Computed values

According to r2SCAN, the (0001) surface of Y3MoO6 (R-3) has an E_surf of 1.36 J/m^2.

According to PBEsol, a (110)-oriented IrHf2N2 surface (No. 139) has an E_surf of 1.75 J/m^2.

At the r2SCAN level, a (010)-oriented Sn16O31Se surface (No. 42) shows an E_surf of 1.04 J/m^2.

At the r2SCAN level, the (100) surface of Al31Sn (Pm-3m) shows an E_surf of 0.93 J/m^2.

According to r2SCAN, the (021) surface of ZrCd7Sb16 (C2) has an E_surf of 0.32 J/m^2.

At the r2SCAN level, a (203)-oriented Pt4SeS3 surface (No. 115) (remark: may be polar) shows an E_surf of 1.00 J/m^2.

At the r2SCAN level, a (111)-oriented CdPt5P surface (No. 123) (remark: perhaps lowered by a distortion) shows an E_surf of 1.47 J/m^2.

According to r2SCAN+rVV10, the (10-10) surface of NiAs-type AlAs (P63/mmc) has an E_surf of 1.00 J/m^2.

According to r2SCAN+rVV10, a (11-26)-oriented VMnTe3 surface (No. 148) has an E_surf of 0.47 J/m^2.

According to r2SCAN, the (010) surface of NiCu4Al5 (C2/m) (no spin) has an E_surf of 1.57 J/m^2.

At the r2SCAN+rVV10 level, the (0001) surface of Mg2P2Se6 (R-3) shows an E_surf of 0.13 J/m^2.

At the r2SCAN level, a (101)-oriented Nd3SbO7 surface (No. 63) shows an E_surf of 1.15 J/m^2.

At the r2SCAN+rVV10 level, the (310) surface of Ta3Ru5B2 (P4/mbm) shows an E_surf of 3.57 J/m^2.

According to r2SCAN+rVV10, a (31-1)-oriented CsSb2F7 surface (No. 15) has an E_surf of 0.29 J/m^2.

At the r2SCAN level, a (100)-oriented Ti3MgN surface (No. 221) shows an E_surf of 1.80 J/m^2.

According to r2SCAN, a (201)-oriented HgNd2O4 surface (No. 12) has an E_surf of 0.70 J/m^2.

According to r2SCAN+rVV10, the (100) surface of ScIn (P4/mmm) has an E_surf of 1.48 J/m^2.

According to r2SCAN+rVV10, a (103)-oriented MgAg2GeTe4 surface (No. 82) has an E_surf of 0.46 J/m^2.

According to r2SCAN+D3, a (100)-oriented BiTeSe4 surface (No. 10) has an E_surf of 0.20 J/m^2.

At the r2SCAN+rVV10 level, a (101)-oriented Cs3Se2H surface (No. 14) shows an E_surf of 0.26 J/m^2.

According to r2SCAN, a (001)-oriented CuPd3 surface (No. 139) has an E_surf of 1.75 J/m^2.

At the r2SCAN+rVV10 level, a (11-26)-oriented GaCu2Sr surface (No. 166) shows an E_surf of 1.13 J/m^2.

According to r2SCAN, a (015)-oriented MoPt2-type Pt2W surface has an E_surf of 2.63 J/m^2.

At the r2SCAN level, a (0001)-oriented Pt2RbS3 surface (No. 166) shows an E_surf of 0.16 J/m^2.

According to r2SCAN, the (0001) surface of Rh2Zn3Sn2 (P63/mmc) has an E_surf of 1.04 J/m^2.

According to r2SCAN+rVV10, a (211)-oriented CdLi2Sb surface (No. 225) has an E_surf of 0.59 J/m^2.

At the r2SCAN+rVV10 level, the (110) surface of Sc2TiN3 (I4/mmm) shows an E_surf of 1.57 J/m^2.

At the r2SCAN level, the (10-11) surface of MgRh6SiAs3 (P-6m2) shows an E_surf of 1.49 J/m^2.

According to r2SCAN+U, a (001)-oriented V3CaO8 surface (No. 12) has an E_surf of 0.65 J/m^2.

According to r2SCAN, a (01-12)-oriented VAlO3 surface (No. 161) has an E_surf of 1.50 J/m^2.

At the r2SCAN level, a (010)-oriented WSr3N4 surface (No. 31) shows an E_surf of 0.75 J/m^2.

At the r2SCAN level, a (11-2)-oriented BaGeAs2O8 surface (No. 12) shows an E_surf of 0.61 J/m^2.